DFT results

1. β-N4Si3, Hf–Mg defect pair (Hf_Si–Mg_Si), charge -2, atom: Hf with 5 N at 1.89 to 2.70 Å, part of the defect: PBEsol ΔSCF on r²SCAN geometries (remark: such values missed their lab check, which had only other elements; the frozen core may make Hf's shifts 10 to 20% too large) Hf 4f XPS chemical shift vs. Hf on the Si site (q = 0) -1.44 eV
2. interstitial O near the interface of SiO2 on the polar faces of Al0.25Ga0.75N, 2.4 Å into the Al0.25Ga0.75N from interface 2, the N face, (000-1), of Al0.25Ga0.75N against SiO2, bonded to 2 Al + 2 Ga at charge +2, bonded to 2 Al + 1 Ga at charge -2: DFT-HSE06 (remark: one site in one model; includes a wider rearrangement of the stack; the defect moves or rebonds away from this site; its depth differs with its charge; this method missed its lab check) effective electron correlation energy, U_eff, of the defect in charge state +1 -0.20 eV, effective electron correlation energy, U_eff, of the defect in charge state 0 1.54 eV